DFT results

Formula	Symmetry	Functional	Volume [Å³/atom]
Hg₃ZnAs₂Br₂	Pc	DFT-r2SCAN	32.8
CaTaB₄	P6/mmm	DFT-r2SCAN	10.4